Simulation summary

PBE0-D3(BJ)/SMD//B3LYP-D4 gives the aqueous cleavage of the Si-Cl bond of SiH(SiH3)2-Cl (a cluster model of silicon after a halogen's etch) by HF2⁻ (3 further explicit waters, etchant at 1 mol/L, associative path) (remark: this method missed its lab check) a ΔG of the reactant complex vs. separated reactants (25 °C) of 27.1 kJ/mol, a ΔG(separated reactants → intermediate adduct) at 25 °C of 0.7 kJ/mol and a relative Gibbs energy of the post-reaction complex (25 °C, separated reactants as zero) of -18.3 kJ/mol.
ωB97M-V/SMD//B3LYP-D4 gives the reaction of H₃PO₄ with GeCl₃–OGeH₃ (model compound for GeO₂) that cleaves the Ge–O linkage in aqueous solution (extra explicit waters: 3, etchant: 1 M, mechanism: associative) (remark: this method missed its lab check) a ΔG of the reactant complex vs. separated reactants (25 °C) of 34.3 kJ/mol, a first transition-state free energy referenced to the reactants at infinite separation (germanium–oxygen bond formation, 25 °C) of 41.2 kJ/mol, a free energy of intermediate 1 (adduct) at 25 °C with respect to the separated reactants of 25.4 kJ/mol, a ΔG(separated reactants → TS2) at 25 °C with 2 H transfers in TS2 of 43.9 kJ/mol, a ΔG of the second intermediate vs. separated reactants (adduct, 25 °C) of 42.1 kJ/mol and a ΔG(TS3, Ge–O cleavage) vs. separated reactants at 25 °C of 57.8 kJ/mol.
ωB97M-V/C-PCM//B3LYP-D4 predicts that Ge–Si bond cleavage in GeHF₂-SiH₃ (a cluster model of SiGe) by F⁻ in aqueous solution (extra explicit waters: 3, etchant: 1 M, mechanism: associative) (remark: this method missed its lab check) has a ΔG of the reactant complex vs. separated reactants (25 °C) of 17.8 kJ/mol, a free energy of intermediate 1 (adduct) at 25 °C with respect to the separated reactants of -5.3 kJ/mol, a Gibbs free energy of TS2 (Ge–O bond formation) relative to the separated reactants at 25 °C of 44.0 kJ/mol, a ΔG of the second intermediate vs. separated reactants (adduct, 25 °C) of 43.3 kJ/mol, a ΔG(TS3, Ge–Si cleavage) vs. separated reactants at 25 °C of 133.7 kJ/mol and a G_rel of intermediate 3 (bond cleaved, new substituent on the central atom, 25 °C, zero at isolated reactants) of 119.5 kJ/mol.
r2SCAN-D4/SMD//B3LYP-D4 gives the reaction Si(OH)₃-SiH₃ + HF₂⁻ (Si-Si cleavage, aqueous, Si cluster model) (extra explicit waters: 2, etchant: 1 M, mechanism: associative) (remark: this method missed its lab check) a ΔG of the reactant complex vs. separated reactants (25 °C) of 0.0 kJ/mol, a first transition-state free energy referenced to the reactants at infinite separation (silicon–fluorine bond formation, 25 °C) of 45.2 kJ/mol, a ΔG(separated reactants → intermediate adduct) at 25 °C of 23.9 kJ/mol, a relative Gibbs free energy of transition state 2 at 25 °C (Si–Si bond cleavage and H transfer, separated reactants taken as zero) of 52.3 kJ/mol and a relative Gibbs energy of the post-reaction complex (25 °C, separated reactants as zero) of -113.0 kJ/mol.